DFT results

r2SCAN gives CuBe3GaO5 [R3m] an electronic part of the relative permittivity (εel) of 4.32, a wavenumber of the lowest optical phonon at the Γ point of 103 1/cm, a highest zone-centre vibrational frequency including the LO shift of 1043 1/cm and a mean infrared-active phonon frequency of 478 1/cm. r2SCANh gives ScNb₃O₆ (scandium niobium oxide) [P6̄2m] an electronic part of the relative permittivity (εel) of 8.83, a wavenumber of the lowest optical phonon at the Γ point of 227 1/cm and a highest zone-centre vibrational frequency including the LO shift of 740 1/cm. r2SCAN gives lithium tetrafluoroaluminate [P2₁/c] an electronic part of the relative permittivity (εel) of 1.98. HSE06, on the structure from r2SCAN+U gives CrVO4-type iron vanadate an electronic part of the relative permittivity (εel) of 4.74. HSEsol predicts that chromium niobate [P1̄] has an electronic part of the relative permittivity (εel) of 5.49, a wavenumber of the lowest optical phonon at the Γ point of 96 1/cm, a highest zone-centre vibrational frequency including the LO shift of 867 1/cm, a static birefringence of 2.50 and a wavenumber of the lowest infrared-active vibration of 96 1/cm. r2SCAN predicts that lithium iodide [I4/mmm] has an electronic part of the relative permittivity (εel) of 3.71. When LiI (phase not stated) is measured, the electronic permittivity is 3.8 (from n squared). r2SCAN predicts that V₇SbO₂₀ [P1] has an electronic part of the relative permittivity (εel) of 5.68. r2SCAN predicts that WTe₂O₇ [Pmn2₁] has an electronic part of the relative permittivity (εel) of 4.23. HSE06 predicts that Li₂Ag₃ReO₆ (lithium silver rhenium oxide) [C2/m] has an electronic part of the relative permittivity (εel) of 6.17, a wavenumber of the lowest optical phonon at the Γ point of 52 1/cm and a highest zone-centre vibrational frequency including the LO shift of 857 1/cm. HSE06, on the structure from r2SCAN+U gives BaSr₃Mn₄O₁₂ (barium strontium manganese oxide) [P3̄m1] an electronic part of the relative permittivity (εel) of 5.35. r2SCAN predicts that sodium tetrafluoroberyllate [Ama2] has an electronic part of the relative permittivity (εel) of 1.80, a wavenumber of the softest optical phonon of 60 1/cm, a highest zone-centre vibrational frequency including the LO shift of 927 1/cm and a polar coupling factor 1/ε(∞) − 1/ε(0) of 0.388. r2SCAN predicts that GeSiAs₂ [Pm] has an electronic part of the relative permittivity (εel) of 5.08, a wavenumber of the lowest optical phonon at the Γ point of 11 1/cm, a highest zone-centre vibrational frequency including the LO shift of 511 1/cm and a highest principal value of the static permittivity tensor ε(0) of 7.0. r2SCAN predicts that NdSbSe [Pnma] has an electronic part of the relative permittivity (εel) of 14.22. r2SCAN+U predicts that gamma′-vanadium pentoxide [Pnma] has an electronic part of the relative permittivity (εel) of 4.94, a wavenumber of the softest optical phonon of 55 1/cm, a highest zone-centre vibrational frequency including the LO shift of 1084 1/cm, a maximum refractive index n over all polarization directions of 2.48 and a max. principal BEC of V of 8.45 e. In experiments on V2O5 (Pmmn), the electronic permittivity is 4. HSE06 predicts that MoB₂O₆ [C2] has an electronic part of the relative permittivity (εel) of 2.34, a wavenumber of the lowest optical phonon at the Γ point of 26 1/cm and a highest zone-centre vibrational frequency including the LO shift of 1496 1/cm. r2SCAN gives zinc-blende gallium nitride [F4̄3m] an electronic part of the relative permittivity (εel) of 5.50, a wavenumber of the lowest optical phonon at the Γ point of 546 1/cm, a highest zone-centre vibrational frequency including the LO shift of 734 1/cm and a mean infrared-active phonon frequency of 546 1/cm. As measured, it has an electronic permittivity of 5.35 (zinc blende, single crystal, 300 K).